Calculated properties

[LDA] trigonal Sn3HfSe8 in P-3m1 (remark: doubtful: it includes the strain energy of another functional's geometry): energy of mixing from SnSe2 and HfSe2 in the P-3m1 structure = 50.01 meV/atom